Simulation summary

formula  symmetry  case  functional  remark  result
TiSi  Pnma  interstitial O, under 1 bar each of H2O and H2, if no compound forms  RPBE on rescaled r²SCAN geometries  not checked against measurements  log10 of the solubility in O atoms per host atom (100 °C) -20.6; log10 of the solubility in O atoms per host atom (400 °C) -12.3; log10 of the solubility in O atoms per host atom (800 °C) -8.3
a-Al2O3 with 7.2 F/nm²  -  reaction AlBr* + F* + HBr(g) → AlBr2* + HF(g) at a top Al atom (originally bonded to 2 O and 2 F), 1.11 nm² surface cell  HSE06-D3(BJ)//r²SCAN+rVV10  not checked against measurements; a state may be metastable; one patch of a glass that a learned potential made; the surface is metastable, as it has a lower form  reaction energy of the ligand's uptake 0.17 eV
clean TiN(100) slab  -  surface Ti atom (bonded to 5 N, and to O of the adsorbate; 0.1 Å below the adsorbate-free surface's top heavy atom) beside intact adsorbed EtOH, surface coverage 0.86 nm⁻²  r²SCAN ΔSCF on r²SCAN+rVV10 geometries  its lab check passed, but had no case like this; its calibration, in a metal, may not carry over  core-level Ti 2p3/2 binding energy (from the Fermi level, calibrated to one measured line) 454.89 eV
dried amorphous SiO2, with strained, exposed Si and 1.4 free OH per nm²  -  reaction RuO4 → RuO4* (with its Ru=O added across a bond of the surface's Si, which opens), 1.45 nm² cell, gas at 10 Pa  transition-state theory on optB88-vdW//r²SCAN+rVV10  r2SCAN+rVV10 missed its lab check on sticking probabilities; no saddle was found; one patch of a glass that a learned potential made; the product can fall back, so it assumes a further step that takes 1 s; the slab has a lower form  log10 of the net rate per site in s⁻¹, ignoring competing reactions (150 °C) -2.9; log10 of the net rate per site in s⁻¹, ignoring competing reactions (250 °C) -4.9; log10 of the net rate per site in s⁻¹, ignoring competing reactions (350 °C) -6.2; log10 of the net rate per site in s⁻¹, ignoring competing reactions (450 °C) -7.1
dimer-reconstructed Si(100)-(2×1) surface with each dimer atom capped by one H  -  etch step H2O2(g) → H2O (near the surface, with no covalent bond to it) + O (on a further Si and a further Si), with the surface's Si-Si parted (the first reaction of H2O2 near the Si-Ge back bond of (*Ge)2(*GeH)SiH; Ge in place of three of the site's Si neighbours), 1.18 nm² surface cell  r²SCAN+rVV10  -  zero-point correction to the activation barrier (from the adsorbed state) -0.07 eV; zero-point correction to the transition-state energy (relative to the separated reactants) -0.03 eV; zero-point correction to the adsorption energy before reaction 0.03 eV; zero-point correction to the reaction energy (from the separated reactants to the product) 0.03 eV
amorphous In-Ga-Zn oxide (In:Ga:Zn = 4:1:1)  -  In atom (bonded to 5 O; to 4 O without the defect; 3.37 Å from the defect) at interstitial H (charge -1; as a hydroxyl; nearest metals In at 2.4 Å, Zn at 2.5 Å, In at 2.5 Å, In at 2.8 Å and In at 2.9 Å)  HSE06 on r²SCAN geometries  such values missed their lab check, which had only other elements; a learned potential made the glass; metals trap two of the electrons, and in HSE06 such forms are almost never as stable as charge +1; includes a lasting rearrangement of the glass  quadrupole coupling C_Q of ¹¹⁵In 143 MHz
amorphous HfO2 surface with an OH density of 6.7 nm⁻²  -  inhibitor layer of 3-hexyne (bound by hexyne + H* → C6H11*), 1.19 nm² periodic slab, molecular surface concentration 0.8 nm⁻²  r²SCAN+rVV10  one patch of a glass that a learned potential made; this layer may not form  highest occupied level of the slab (relative to vacuum) -5.12 eV; lowest unoccupied level of the slab (relative to vacuum) -1.42 eV
InGaZnO4 in the amorphous state  -  O atom (bonded to 3 In; 2.67 Å from the defect) at an O vacancy holding one H (charge -1; as H on metal; the missing O was bonded to 3 In and 1 Ga; nearest metals In at 2.1 Å, In at 2.3 Å, Ga at 2.4 Å, In at 2.6 Å and Ga at 3.7 Å)  LAK on r²SCAN geometries  such values missed their lab check; a learned potential made the glass; metals trap two of the electrons, and in HSE06 such forms are almost never as stable as charge +1  quadrupole coupling C_Q of ¹⁷O 5.63 MHz
gas-phase dissociation HfCpBr3⁺ → HfCpBr2 + Br⁺  -  -  ωB97M-V//ωB97X-D3(BJ)  not checked against measurements  dissociation energy at 0 K 6.74 eV
La3HfSb5  P63/mcm  r2SCAN structure  DFT (PBEsol)  without dispersion, so weakly bound layers or chains may lie too far apart  product ρλ of resistivity and mean free path (constant mean free path, along a) 75.2 ×10⁻¹⁶ Ω m²; product ρλ of resistivity and mean free path (constant mean free path, along c) 19.9 ×10⁻¹⁶ Ω m²; product ρλ of resistivity and mean free path (constant mean free path, from the conductivity's mean over directions) 39.0 ×10⁻¹⁶ Ω m²
the gas-phase reaction Pt(acac)2 → Pt(acac) + acac  -  acac: acetylacetonato  r²SCAN-D4//PBE0-D3(BJ)  not checked against measurements  bond dissociation enthalpy at 298 K 476.9 kJ/mol
a bilayer of H-MoSTe (S-Mo-Te from the bottom) on MoSe2 sliding from AbA BcB to AbA CaC stacking  -  sites lettered from the bottom, anions in capitals, strained to a common lattice  r²SCAN+rVV10  not checked against measurements  interlayer binding energy (in AbA BcB stacking) 22.23 meV/Å²; sliding barrier (out of AbA BcB stacking) 20.25 meV per unit cell; sliding barrier per area (out of AbA BcB stacking) 2.115 meV/Å²; sliding barrier (out of AbA CaC stacking) 13.38 meV per unit cell; peak interlayer shear stress (out of AbA BcB stacking) 531 MPa